Formula & Case & Functional & Remark & ¹⁷O QCC (C_Q) [MHz] \\
\hline
amorphous 4:2:3 indium-gallium-zinc oxide & O atom (bonded to 1 In, 1 Ga and 1 Zn; 2.98 Å from the defect) at an O vacancy holding one H (charge +1; as H on metal; the missing O was bonded to 1 In, 1 Ga and 1 Zn; nearest metals Ga at 1.9 Å, Zn at 2.3 Å, In at 2.6 Å, Zn at 3.0 Å and In at 3.5 Å) & LAK on r2SCAN geometries & such values missed their lab check; a learned potential made the glass & 3.91 \\